First-principles data

| Compound | Symmetry | System | Theory | Remark | Result |
|---|---|---|---|---|---|
| diamond-cubic Ge | Fd-3m | Te on Ge's site, charge +1, 1 unpaired electron, no free-carrier scattering, 1e20 defects/cm³ | r2SCAN + T-matrix and Boltzmann transport | this method missed its lab check on dopants that give free carriers; leaves out scattering by the defect's spin or reorientation; sensitive to a small gap between the defect's levels | mean phonon-defect scattering rate (0.5 THz) 0.056 ns⁻¹; mean phonon-defect scattering rate (1 THz) 1.1 ns⁻¹; mean phonon-defect scattering rate (1.5 THz) 14 ns⁻¹; mean phonon-defect scattering rate (2 THz) 74 ns⁻¹; mean phonon-defect scattering rate (3 THz) 36 ns⁻¹; mean phonon-defect scattering rate (4 THz) 24 ns⁻¹ |
| diamond cubic silicon | Fd3̄m | Pd at an interstitial site (Pdᵢ), with 1 × 10²⁰ cm⁻³ of charge-neutral defects | HSE06 (partly with r2SCAN force constants) + T-matrix and Boltzmann transport | the same calculation in r2SCAN missed its lab check; rough, as an atom is too loosely held to be harmonic | mean phonon-defect scattering rate (1 THz) 46 ns⁻¹; mean phonon-defect scattering rate (1.5 THz) 20 ns⁻¹; mean phonon-defect scattering rate (2 THz) 11 ns⁻¹; mean phonon-defect scattering rate (3 THz) 18 ns⁻¹; mean phonon-defect scattering rate (4 THz) 67 ns⁻¹; mean phonon-defect scattering rate (6 THz) 97 ns⁻¹ |
| zinc blende gallium arsenide | F4̄3m | substitutional Cr on the Ga site (CrGa), charge state 0, 3 unpaired spins, defect concentration 1e20 cm⁻³ | HSE06 (partly with r2SCAN force constants) + T-matrix and Boltzmann transport | the same calculation in r2SCAN missed its lab check; leaves out scattering by the defect's spin or reorientation; rough, as its electronic state depends on the k-points; rough, as an atom is too loosely held to be harmonic | mean phonon-defect scattering rate (0.5 THz) 120 ns⁻¹; mean phonon-defect scattering rate (1 THz) 73 ns⁻¹; mean phonon-defect scattering rate (1.5 THz) 42 ns⁻¹; mean phonon-defect scattering rate (2 THz) 44 ns⁻¹; mean phonon-defect scattering rate (3 THz) 44 ns⁻¹; mean phonon-defect scattering rate (4 THz) 7.6 ns⁻¹ |
| ZnInGaO4 | R3m | interstitial As, ordered model, charge +3, no free-carrier scattering, 1e20 defects/cm³ | PBEsol (partly with r2SCAN force constants) + T-matrix and Boltzmann transport | the same calculation in r2SCAN missed its lab check on dopants that give free carriers; the defect's scattering is probably a little low; the real, disordered material conducts heat much less well; rough, as an atom is too loosely held to be harmonic | mean phonon-defect scattering rate (0.5 THz) 0.83 ns⁻¹; mean phonon-defect scattering rate (1 THz) 11 ns⁻¹; mean phonon-defect scattering rate (1.5 THz) 74 ns⁻¹; mean phonon-defect scattering rate (2 THz) 100 ns⁻¹; mean phonon-defect scattering rate (3 THz) 150 ns⁻¹; mean phonon-defect scattering rate (4 THz) 140 ns⁻¹ |